{"compound": "WSSe", "space_group": "P-6m2, hexagonal", "system": "under biaxial strain of +1% in the (0001) plane", "method": "LDA", "me* [m_e]": 0.42}
{"compound": "SrCaTi2O6", "space_group": "I-42m", "system": "-1.2% biaxial strain in the (001) plane", "method": "PBEsol", "remark": "doubtful", "me* [m_e]": 0.85}
{"compound": "ordered Cd0.2Hg0.2Zn0.6S", "space_group": "R3m, rhombohedral", "system": "under biaxial strain of +0.8% in the (0001) plane", "method": "PBEsol", "me* [m_e]": 0.11}
{"compound": "ordered Cd0.5Hg0.5S", "space_group": "Cm, monoclinic", "system": "uniaxial strain ε = +1% along [100]", "method": "GLLB-SC", "me* [m_e]": 0.09}
{"compound": "Na3PS2Se2", "space_group": "P2_1, monoclinic", "method": "LAK", "me* [m_e]": 0.57}
{"compound": "CdZnNb2Se7", "space_group": "C2", "method": "LDA", "remark": "doubtful", "me* [m_e]": 0.79}
{"compound": "InAl2Sb3 (indium aluminum antimonide)", "space_group": "P3m1, trigonal", "method": "PBE+D4", "me* [m_e]": 0.04}
{"compound": "ZrPCl", "space_group": "P-4m2, tetragonal", "system": "under an applied pressure of 1 GPa", "method": "vdW-DF-cx", "me* [m_e]": 0.21}
{"compound": "AlB5N6", "space_group": "Amm2", "method": "PBE+D3(BJ)", "me* [m_e]": 0.65}
{"compound": "Ti3GeO8", "space_group": "P3m1", "method": "optB88-vdW", "me* [m_e]": 1.36}
{"compound": "Sr2SbCl", "space_group": "P3m1, trigonal", "method": "PBE", "me* [m_e]": 0.28}
{"compound": "YZnGaO4", "space_group": "R3m", "system": "-0.8% biaxial strain in the (10-10) plane", "method": "PBE", "me* [m_e]": 0.34}